Calculated properties

| Crystal | Case | Method | Remark | Total electron-impact ionization cross section Q_ion(8 eV) [Å²] | Total electron-impact ionization cross section Q_ion(10 eV) [Å²] | Total electron-impact ionization cross section Q_ion(12 eV) [Å²] | Total electron-impact ionization cross section Q_ion(15 eV) [Å²] | Total electron-impact ionization cross section Q_ion(20 eV) [Å²] | Total electron-impact ionization cross section Q_ion(30 eV) [Å²] |
|---|---|---|---|---|---|---|---|---|---|
| gaseous Ru(CO)2 | name: dicarbonylruthenium | binary-encounter-Bethe (BEB) theory on G0W0 levels//ωB97X-D3(BJ) | not checked against measurements | 0.142 | 0.879 | 1.89 | 3.20 | 5.85 | 9.55 |